CrNi3Zn2 [P4/mmm], on the lattice of MoNi3Zn2 | PBEsol | density of states within about 0.2 eV of the Fermi level: 0.738 states/eV per atom
Zr5Pt3 [P-4m2] | r2SCAN-L | density of states within about 0.2 eV of the Fermi level: 0.766 states/eV per atom
tetragonal SrRhGa [P4/nmm], +1.5% biaxial strain in the (001) plane, other dimensions held | OFR2 | density of states within about 0.2 eV of the Fermi level: 0.266 states/eV per atom | energy relative to the unstrained cell: 3.180 meV/atom | mean in-plane stress, positive in tension: 2.150 GPa
Hf3ZrO [Pm-3m] | HSE06 | density of states within about 0.2 eV of the Fermi level: 0.479 states/eV per atom
hexagonal MoP (molybdenum phosphide) [P-6m2], +2% biaxial strain in the (11-20) plane | r2SCAN | density of states within about 0.2 eV of the Fermi level: 0.382 states/eV per atom | mean Fermi velocity: 6.273 10⁵ m/s | Drude plasma energy (mean over directions): 5.408 eV | resistivity times mean free path, ρλ (mean over directions): 11.60 10⁻¹⁶ Ω m² | energy relative to the unstrained cell: 16.85 meV/atom | mean in-plane stress, positive in tension: 9.218 GPa
HfAu2 [P6/mmm], on the lattice of HfCu2 | PBEsol | density of states within about 0.2 eV of the Fermi level: 0.412 states/eV per atom | mean Fermi velocity: 6.594 10⁵ m/s
Ag3Sb [Pmmn], +2.25% biaxial strain in the (010) plane, other dimensions held | MS0 | density of states within about 0.2 eV of the Fermi level: 0.214 states/eV per atom | energy relative to the unstrained cell: 11.19 meV/atom | mean in-plane stress, positive in tension: 3.995 GPa
orthorhombic Eu2Pd3 [Immm] | rev-vdW-DF2+U | density of states within about 0.2 eV of the Fermi level: 0.318 states/eV per atom | spin polarisation near the Fermi level: 1.49 % | largest spin moment on one atom: 6.747 μB
hexagonal HfPt2Ga [P6_3/mmc] | mBEEF | density of states within about 0.2 eV of the Fermi level: 0.392 states/eV per atom
LaPd4Zn [F-43m] | r2SCAN | density of states within about 0.2 eV of the Fermi level: 0.390 states/eV per atom | Drude plasma energy (mean over directions): 3.924 eV | resistivity times mean free path, ρλ (mean over directions): 16.39 10⁻¹⁶ Ω m²
hexagonal ScTe (scandium monotelluride) [P6_3/mmc], at 4.5 GPa | MS2 | density of states within about 0.2 eV of the Fermi level: 0.492 states/eV per atom
tetragonal Pt5SiP [P4/mmm] | rMS-RPBEl | density of states within about 0.2 eV of the Fermi level: 0.425 states/eV per atom
RbReCl6 [R-3] | PBEsol | density of states within about 0.2 eV of the Fermi level: 0.567 states/eV per atom | spin polarisation near the Fermi level: 99.97 % | largest spin moment on one atom: 1.252 μB
tetragonal MgTaNi2 [P4/mmm], on the lattice of MgTaRh2 | PBEsol | density of states within about 0.2 eV of the Fermi level: 0.725 states/eV per atom | mean Fermi velocity: 3.490 10⁵ m/s
rhombohedral InGeTe2 [R-3m], +3% biaxial strain in the (0001) plane, other dimensions held | BEEF-vdW | density of states within about 0.2 eV of the Fermi level: 0.533 states/eV per atom | mean Fermi velocity: 6.138 10⁵ m/s | energy relative to the unstrained cell: 13.16 meV/atom | mean in-plane stress, positive in tension: 2.170 GPa
orthorhombic Rh2Ni3 [Immm], -0.5% biaxial strain in the (100) plane | PBEsol | density of states within about 0.2 eV of the Fermi level: 1.910 states/eV per atom | spin polarisation near the Fermi level: -0.38 % | largest spin moment on one atom: 0.238 μB | energy relative to the unstrained cell: 0.415 meV/atom | mean in-plane stress, positive in tension: -1.496 GPa